Calculated properties

formula; space group; theory; elastic constant C11 [GPa]; elastic constant C12 [GPa]; elastic constant C13 [GPa]; elastic constant C33 [GPa]; elastic constant C44 [GPa]; elastic constant C66 [GPa]
NbRu2Zn; P4/mmm; r2SCAN; 375; 174; 158; 356; 83.9; 127